Computed values

In-Ga-O in the amorphous phase (In:Ga at. ratio 3:1), In atom (bonded to 6 O at 2.09 to 2.30 Å), quenched, defect-free, sample ID 2 / r²SCAN with semicore states (remark: such values missed their lab check, which had only other elements; a learned potential made the glass) / ¹¹⁵In quadrupole coupling C_Q (eQV_zz/h): 272 MHz
c-Si, gold-silicon pair (Au_Si–Si_i), charge -1, atom: Si with 1 Au at 2.33 Å and 6 Si at 2.52 to 2.61 Å, part of the defect / r²SCAN ΔSCF (remark: such values missed their lab check; one k-point can split like atoms by about 0.3 eV; the frozen core may make Si's shifts 10 to 20% too large) / Si 2p core-level shift relative to the perfect crystal: -0.24 eV / initial-state term of ΔEB(Si 2p) (defective minus perfect crystal): 0.00 eV / final-state contribution to the Si 2p core-level shift relative to the perfect crystal: -0.24 eV
gaseous RhOCl2, name: dichlorooxorhodium / ωB97M-V//ωB97X-D3(BJ) (remark: not checked against measurements; a ground state's spin is unsure) / ionization energy (adiabatic): 10.63 eV
wurtzite AlN co-doped with Ca (8.33% of cation sites) and Si (8.33% of cation sites), zero stress, single Al40Ca4Si4N48 SQS, homogeneous polarization switching via the nonpolar h-BN-like phase / r²SCAN+rVV10 / volume per cation at the transition state: 20.34 Å3 / c/a ratio at the saddle point: 1.285 / calculated energy band gap (at the transition state): 3.36 eV